Computed values

Q: What does PBE give for Na3HF2 in No. 12 ([100] axis strained uniaxially by +1.6%)?
A: The volume is 13.4 Å3/atom.

Task: estimate the rev-vdW-DF2 result for TiPt4Te6Se4 in P3m1.
Answer: density of electronic states g(E) within roughly 0.4 eV on either side of the Fermi level 0.389 states/eV per atom

Task: estimate the PBEsol0 result for zinc selenide (ZnSe) (+1% isotropic strain within the (001) plane).
Answer: calculated direct band gap 2.426 eV
In experiments on unstrained ZnSe (F-43m), the band gap is 2.67 eV (300 K, direct).

Task: estimate the PBEsol result for MnCdTe2 in R3m (at 1 GPa) (remark: not the ground state).
Answer: (V − V0)/V0 -2.205 %

Task: estimate the LDA result for ordered ZrSe1.5S0.5 in No. 8 (+1% isotropic strain within the (100) plane).
Answer: ΔE vs. the undeformed cell 2.148 meV/atom and half-trace of the in-plane stress tensor (compression negative) 1.468 GPa

Q: What does PET-OMat-S (machine-learned potential) give for TaIrSi2 in Pmn21 (+3% biaxial strain in the (001) plane, other dimensions held)?
A: The ΔE vs. the undeformed cell is 34.73 meV/atom and the half-trace of the in-plane stress tensor (compression negative) is 11.81 GPa.

Q: What does SCAN give for ordered Si0.3Ge0.7 in No. 160?
A: The hole eff. mass (directional harmonic avg.) is 0.107 m0.

Q: What does r2SCAN give for ordered Sn0.5Si0.5O2 in No. 65 (fixed SnGeO4 cell)?
A: The Debye characteristic temperature from elastic data is 677.4 K.

Q: What does PBEsol give for hcp La (remark: doubtful)?
A: The density of electronic states g(E) within roughly 0.2 eV on either side of the Fermi level is 1.756 states/eV per atom and the mean Fermi velocity ⟨vF⟩ is 3.350 10⁵ m/s.

Q: What does LDA give for the Be-Ni-Co compound Be2NiCo in No. 225 (remark: doubtful: it includes the strain energy of another functional's geometry)?
A: The formation enthalpy is -0.45 eV/atom.

Task: estimate the PBEsol result for MgCo6Si4Ge2 in P3m1.
Answer: density of electronic states g(E) within roughly 0.4 eV on either side of the Fermi level 0.506 states/eV per atom

Q: What does MACE-MPA-0 (machine-learned potential) give for the Fe-Co-Pt-Ni compound Fe2CoPt3Ni2 in No. 25 (+1.5% biaxial strain parallel to (001), zero out-of-plane strain)?
A: The ΔE vs. the undeformed cell is 8.914 meV/atom and the half-trace of the in-plane stress tensor (compression negative) is 6.932 GPa.

Task: estimate the MACE-MPA-0 (machine-learned potential) result for chromium ruthenium iridium nitride (Cr6RuIrN2) in No. 123 (+2% isotropic strain within the (001) plane).
Answer: volume 11.1 Å3/atom

Task: estimate the PBEsol result for Cs6OBr4 in No. 167.
Answer: calculated band gap 2.00 eV

Task: estimate the Stillinger-Weber (force field) result for Cd5ZnSSe5 in Cm (-1.2% uniaxial strain along [010]).
Answer: ΔE vs. the undeformed cell 1.055 meV/atom and uniaxial stress (tension positive) -1.075 GPa

Task: estimate the PET-OMAD-S (machine-learned potential) result for Cd2SbCl in No. 166 (remark: without LO-TO splitting).
Answer: maximum zone-center phonon frequency (no LO-TO splitting) 135 cm^-1